Formula	Case	Functional	Remark	min. d(Ti–O), adsorbate Ti to surface O [Å]	min. d(O–Ga), adsorbate O to surface Ga [Å]	Shortest H-bond distance r(H···O), surface-donated [Å]	Largest change in titanium-oxygen bond length on adsorption [Å]	Largest change in carbon-oxygen bond length on adsorption [Å]
Ti(OiPr)4 adsorbed on amorphous InGaZnO4 with 6.9 OH per nm²	coverage 0.43 per nm², intact	r2SCAN+rVV10	partly dissociated, with a bond stretched by over 18%; one small patch, and a learned potential made the glass; the surface is metastable, as it has a lower form; a bond of the surface opens	1.88	1.86	1.75	0.346	0.033